{"compound": "thermal ALD of Rh on Rh(111) from Rh(hfac)(CO)2, then H2", "system": "doses: 10 Pa for 2 s then 100 Pa for 10 s, with 5 s purges, hfac: hexafluoroacetylacetonate", "method": "a mean-field microkinetic model on RPBE//rev-vdW-DF2 (worse than guessing on published processes)", "remark": "this model missed its lab check; the model has no sink for the precursor's carbon, so any that stays limits growth; self-limited growth", "net Rh growth per cycle (400 °C) [atoms/nm²]": 0.29}
{"compound": "RhSi growth on the Si-terminated (011) surface of MnP-type RhSi (lattice parameters b < a < c) by thermal ALD with Rh(CH2CHCH2)3 first and SiH3Cl second", "system": "doses: 10 Pa for 2 s then 100 Pa for 10 s, with 5 s purges", "method": "a mean-field microkinetic model on r2SCAN+rVV10//rev-vdW-DF2 (worse than guessing on published processes)", "remark": "this model missed its lab check; growth from the precursor alone may be false; the precursor already loosens a ligand as it lands; the model has no sink for the precursor's carbon, so any that stays limits growth; some by-products' volatility is assumed; unlimited, CVD-like growth from an endless supply of gas, with solid C favoured", "net Rh growth per cycle (400 °C) [atoms/nm²]": 4.4, "net Si growth per cycle (400 °C) [atoms/nm²]": 5.8}